Computed values

Task: estimate the HSE06 result for Ti2Ir3Ni2Al3 in P4mm (remark: doubtful: it includes the strain energy of another functional's geometry).
Answer: formation energy per atom -0.9 eV/atom

Task: estimate the PBEsol result for Ni3AuIn2 in P6/mmm.
Answer: formation energy per atom 0.0 eV/atom

Task: estimate the MS-B86bl result for Sc2CuGaO5 in P3m1 (remark: doubtful: it includes the strain energy of another functional's geometry).
Answer: formation energy per atom -2.1 eV/atom

Q: What does r²SCAN give for a 2D sheet of Sn2HfS6?
A: The formation energy per atom is -0.9 eV/atom.

Q: What does HSE06 give for Ag5Ge in R32?
A: The formation energy per atom is 0.1 eV/atom.

Q: What does PET-OMAD-S (machine-learned potential) give for Mg2Be3S4Se in Imm2?
A: The formation energy per atom is -1.1 eV/atom.

Q: What does WC give for MgNiO2 in P4/mmm (remark: doubtful: it includes the strain energy of another functional's geometry)?
A: The formation energy per atom is -1.8 eV/atom.

Task: estimate the PBEsol result for Nb3Ru4In in R-3m.
Answer: formation energy per atom -0.2 eV/atom

Task: estimate the RPA@r²SCAN result for Ru2PdSi2 in P4/mbm.
Answer: formation energy per atom -0.4 eV/atom

Task: estimate the LDA result for C50H48N6O2 in P-1 (remark: doubtful: it includes the strain energy of another functional's geometry).
Answer: formation energy per atom -0.1 eV/atom

Q: What does PET-OMAD-S (machine-learned potential) give for InAl2N2Sb in Cm?
A: The formation energy per atom is -0.4 eV/atom.

Q: What does SevenNet-l3i5 (machine-learned potential) give for Rb2KCrI6 in P-3m1?
A: The formation energy per atom is -1.2 eV/atom.

Q: What does PBEsol give for La6FeCoC8 in P-1?
A: The formation energy per atom is -0.2 eV/atom.

Task: estimate the HSE06 result for TaW7 in P4/mmm (remark: doubtful: it includes the strain energy of another functional's geometry).
Answer: formation energy per atom -0.1 eV/atom

Task: estimate the HSE06 result for V6RhPd in Pm-3.
Answer: formation energy per atom -0.3 eV/atom

Task: estimate the r²SCAN+rVV10 result for Sn2Sb2Te5 in P-3m1.
Answer: formation energy per atom -0.2 eV/atom

Q: What does HSE06 give for Pt2Cu3 in I4/mmm?
A: The formation energy per atom is -0.2 eV/atom.

Q: What does OFR2 give for FeRhPdGa in F-43m?
A: The formation energy per atom is -0.4 eV/atom.

Q: What does PET-MAD-S 1.6 (machine-learned potential) give for Ir4Mg3Si in I4/mmm?
A: The formation energy per atom is -0.5 eV/atom.

Q: What does r²SCAN-L give for TaSn2 in Fddd (remark: doubtful: it includes the strain energy of another functional's geometry)?
A: The formation energy per atom is 0.0 eV/atom.

Task: estimate the r²SCAN result for Li3AgLu4S8 in P-3m1.
Answer: formation energy per atom -1.9 eV/atom

Task: estimate the r²SCAN result for MoPdS4 in P21/c.
Answer: formation energy per atom -0.4 eV/atom

Task: estimate the r²SCAN result for Ta3WGe3 in R3m.
Answer: formation energy per atom 0.2 eV/atom

Q: What does rev-vdW-DF2 give for Nb3Se2 in I4/mmm?
A: The formation energy per atom is -0.6 eV/atom.